{"formula": "self-trapped holes (peroxide, charge state +2) in amorphous In-Ga-O (In:Ga = 1:1)", "xc": "DFT-HSE06", "remark": "a learned potential made the glass; not checked against measurements, and a related check on crystals missed", "std. dev. of the (+2/0) CTL over VBM sites [eV]": 0.26, "s.d. across sites at the valence band maximum of the transition energy level ε(+2/0), with the VBM as the energy zero [eV]": 0.20}
{"formula": "the reaction TaH(CH3)3Cl* + H* → Ta(CH3)3Cl* + H2* on Al-terminated Al3Ta(110)", "xc": "r2SCAN+rVV10//rev-vdW-DF2", "remark": "this method puts whole depositions too far uphill", "ΔE_rxn (species adsorbed separately) [eV]": 0.10}
{"formula": "non-crystalline Si3N4", "case": "reaction Si-N + NH3 → Si-NH2 + H-N of one molecule with one Si-N bond, one typical site with d(Si–N) = 1.74 Å, CN(attacked Si) = 4 N, CN(leaving N) = 3 Si, ∠Si–N–Si = 109° and 130° to this bond, no molecule present yet", "xc": "r2SCAN+rVV10", "remark": "a learned potential made the glass", "net charge on the attacked Si by Bader partitioning [e]": 3.10, "QTAIM charge of the leaving N atom [e]": -2.32}
{"formula": "amorphous phase of InGaZnO4 (3 K/ps quench)", "case": "Zn atom (neighbours O at 1.97, 2.01, 2.04 and 2.09 Å; H at 1.81 Å; nearest metal Ga at 2.97 Å; 1.81 Å from the defect) at interstitial H (charge -1; as H on metal; nearest metals Zn at 1.8 Å, Zn at 2.0 Å, Ga at 2.0 Å, Ga at 2.8 Å and Zn at 3.1 Å)", "xc": "DFT-r2SCAN", "remark": "not checked against measurements; a learned potential made the glass; usually not the lowest form at this charge; without the cell's charged background, about 0.2 eV higher per unit of positive charge; with the core hole its sign may differ", "initial-state ΔBE(Zn 1s) vs. the Zn mean in the defect-free film [eV]": -0.29, "Zn 1s binding energy shift in the initial-state approximation, relative to the same atom without the defect [eV]": -0.19}
{"formula": "4H-SiC", "case": "O dopant on a C site, 4H, hexagonal C site, charge state +2", "xc": "DFT-PBEsol", "d(O–Si) for the 3 closest Si atoms [angstrom]": 2.00, "k_stretch(O–Si) for the 3 nearest Si atoms [eV/Å²]": -1.6, "O–Si distance (4th nearest Si atom) [angstrom]": 2.02, "spring constant along the line from oxygen to the 4th closest silicon atom [eV/Å²]": -1.8}
{"formula": "CoAl", "sg": "Pm-3m", "case": "freestanding 1.8 nm thick membrane with (110) surface orientation, made, at 300 K, for charge transport in the [001] direction in a slab of 9 atomic planes", "xc": "RPBE on rescaled PBEsol geometries", "remark": "not checked against measurements", "ballistic conductance per width G/W at -0.2 eV relative to the Fermi level [G₀/nm]": 14.5, "ballistic conductance per width G/W at -0.1 eV relative to the Fermi level [G₀/nm]": 13.7, "ballistic conductance per width G/W at +0.1 eV relative to the Fermi level [G₀/nm]": 13.9, "ballistic conductance per width G/W at +0.2 eV relative to the Fermi level [G₀/nm]": 15.1}
{"formula": "GaN", "case": "Sn dopant on a Ga site, charge state +1, free-carrier scattering neglected, defect concentration 1 × 10²⁰ cm⁻³, T = 300 K, RTA", "xc": "PBEsol (partly with r2SCAN force constants) + T-matrix and Boltzmann transport", "remark": "the same calculation in r2SCAN missed its lab check on dopants that give free carriers; the defect's scattering is probably a little low", "vibrational frequency below which modes carry 50% of the phonon heat flux [THz]": 2.4, "mean free path below which phonons carry 50% of the heat [nm]": 490}
{"formula": "diamond-cubic Ge", "sg": "Fd-3m", "case": "Cr on Ge's site, charge -1, 3 unpaired electrons, no free-carrier scattering, 1e20 defects/cm³", "xc": "PBEsol (partly with r2SCAN force constants) + T-matrix and Boltzmann transport", "remark": "the same calculation in r2SCAN missed its lab check on dopants that give free carriers; leaves out scattering by the defect's spin or reorientation; from a small supercell, whose images affect the defect strongly; the host's gap nearly or wholly closes in this functional", "mean rate of pure mass-difference scattering of phonons by defects at 0.5 THz [ns⁻¹]": 0.0011, "mean rate of pure mass-difference scattering of phonons by defects at 1 THz [ns⁻¹]": 0.020, "mean rate of pure mass-difference scattering of phonons by defects at 1.5 THz [ns⁻¹]": 0.17, "mean rate of pure mass-difference scattering of phonons by defects at 2 THz [ns⁻¹]": 1.3, "mean rate of pure mass-difference scattering of phonons by defects at 3 THz [ns⁻¹]": 3.6, "mean rate of pure mass-difference scattering of phonons by defects at 4 THz [ns⁻¹]": 0.77}
{"formula": "rutile NiF2", "xc": "rev-vdW-DF2", "remark": "not checked against measurements; open d shells are described poorly without a U", "ΔG_f(200 °C) from Ni(s) and F2(g, 1 bar), harmonic approximation [eV/atom]": -1.500, "ΔG_f(300 °C) from Ni(s) and F2(g, 1 bar), harmonic approximation [eV/atom]": -1.446, "ΔG_f(400 °C) from Ni(s) and F2(g, 1 bar), harmonic approximation [eV/atom]": -1.393}
{"formula": "Si(001)-(2×1):Cl", "case": "reaction GeCl2(g) + Cl* → GeCl3* (insertion in a surface bond) at a surface Si atom, simulation cell of area 2.36 nm²", "xc": "r2SCAN+rVV10", "remark": "its k-points omit Γ, so the gap may be too wide", "highest occupied level of the slab relative to the vacuum level before the reaction [eV]": -6.37, "energy of the slab's lowest unoccupied state relative to the vacuum level before reaction [eV]": -4.53}
{"formula": "Cu(111) with 1.1 I per nm² on its terrace", "case": "etch step *Cu + *I → CuI(g) (the Cu is an adatom, and takes I from the terrace), 0.88 nm² cell", "xc": "r2SCAN+rVV10", "remark": "not checked against measurements", "ΔE_rxn (to separated products) [eV]": 3.02, "E_rxn to the adsorbed product state [eV]": -0.10, "E_des(product) [eV]": 3.11}
{"formula": "substitutional In at the Si site 4.2 Å below the Ru/Si-terminated CsCl-type RuSi(110) surface", "xc": "rev-vdW-DF2", "remark": "this method missed its lab check on pure metals", "energy change on replacing one silicon atom with indium drawn from gaseous InH3 less 3/2 H2, the removed atom going to solid silicon [eV]": 0.07}
{"formula": "reaction GeH2FCl(g) + e⁻ → GeH2Cl⁺(g) + F(g) + 2e⁻", "xc": "PBE0-D3(BJ)//ωB97X-D3(BJ)", "remark": "not checked against measurements", "thermodynamic threshold (T = 0 K) [eV]": 13.23}
{"formula": "bixbyite In2O3", "case": "Bi dopant on an In site, charge-state-specific ground-state geometry", "xc": "DFT-HSE06", "remark": "not checked against measurements", "ΔE^f (q = 0, hydrostatic, ΔV/V_0 = -1.5%) [meV]": 155, "ΔE^f (q = 0, hydrostatic, ΔV/V_0 = +1.5%) [meV]": -150, "strain-induced change in formation energy of the defect in charge state 0, most favourable orientation, (001) biaxial strain of -2% [meV]": 190, "strain-induced change in formation energy of the defect in charge state 0, most favourable orientation, (001) biaxial strain of +2% [meV]": -224, "E_form(ε = -1%) − E_form(ε = 0), uniaxial σ ∥ [110], q = 0, lowest-energy orientation [meV]": 11, "E_form(ε = +1%) − E_form(ε = 0), uniaxial σ ∥ [110], q = 0, lowest-energy orientation [meV]": -55}
{"formula": "(31-40) 180° domain wall in wurtzite AlP", "case": "IDB* domain wall, kink-to-kink distance 3½ cells, elementary step carried by the kinks already present", "xc": "r2SCAN+rVV10", "remark": "this method missed its lab check", "expansion perpendicular to the domain wall [pm]": 7}
{"formula": "hydrogen interstitial defect in amorphous In-Ga-Zn oxide of metal composition In:Ga:Zn = 2:1:2", "case": "averaged over 3 sites with the hydroxyl O coordinated by 1 In and 1 Zn", "xc": "DFT-HSE06", "remark": "a learned potential made the glass; not checked against measurements", "minimum single-hop proton migration barrier to another O, q = +1 [eV]": 0.60}